First-principles data

## Zr₄NbGa₃ [I4/mcm]
DFT-PBEsol results
volume: 18.7 Å³/atom

## La4CoTe2 [I4/mmm], (100) surface, 12.1 Å film
vdW-DF3-opt1 results
work function: 2.85 eV

## MgZn₃O₄ [Pmc2₁], N_O center (site 1 of 4), dopant: N, 6.25%
DFT-HSE06 results
calculated gap between filled and empty levels: 1.822 eV
net spin moment of the cell: 1 μB
largest spin moment on one atom: 0.554 μB

## AuCu₅Sn₆ [R-3], As_Sn center, 1/12 substitution
optB88-vdW results
density of states within about 0.4 eV of the Fermi level: 0.346 states/eV per atom

## Sr2Cu3O5 [Immm]
DFT-r2SCAN results
density of states within about 0.4 eV of the Fermi level: 0.414 states/eV per atom

## La2AlSi [Amm2], (010) surface, 6.7 Å film
DFT-HSE06 results
remark: doubtful: it includes the strain energy of another functional's geometry
surface energy: 1.20 J/m2

## Tl₂RuCl₂Br₄ [C2/m]
DFT-PBEsol results
volume: 27.0 Å³/atom

## cubic pyrochlore Ca₂Nb₂O₇, Ag_Ca center, 1/8 substitution
DFT-r2SCAN results
net spin moment of the cell: 1 μB
largest spin moment on one atom: 0.400 μB